DFT results

At the PET-OMat-S (machine-learned potential) level, In6P3AsSb2 in P3m1 shows a G_VRH of 22.01 GPa, an E_Hill of 57.00 GPa, a C11 of 77.96 GPa, a C12 of 29.57 GPa, a C13 of 28.51 GPa and a C33 of 87.95 GPa.
At the PET-OMAD-S (machine-learned potential) level, Ca2In3Sn in Cm shows a G_VRH of 14.52 GPa, an E_Hill of 38.91 GPa, a Poisson's ratio (Hill) of 0.340, an isotropic aggregate VP of 3.257 km/s, a transverse wave speed cT in a polycrystalline solid of 1.605 km/s and an elastic Debye temperature θD of 179.6 K.
At the PBEsol level, Sr2AuN in R-3m shows a G_VRH of 25.22 GPa, an E_Hill of 64.50 GPa, a C11 of 79.40 GPa, a C12 of 28.77 GPa and a C13 of 32.95 GPa.
According to LDA, barium aluminum tantalate (Ba2AlTaO6) in Fm-3m has a G_VRH of 118.0 GPa, an E_Hill of 293.2 GPa, a C11 of 305.0 GPa, a C12 of 132.1 GPa and a C44 of 145.3 GPa.